DFT results

Crystal  Space group  Functional  Result  expt.
BiCa3ClBr2  P4/mmm, #123  r2SCAN  hole effective mass (harmonic mean over directions) 0.350 m₀  -
cubic perovskite MnKCl3  -  r2SCAN  hole effective mass (harmonic mean over directions) 1.252 m₀; largest on-site spin moment 4.484 μB  MnKCl3 (β, Pnma): ordered moment 3.78 μB (for Mn, spiral magnetic structure)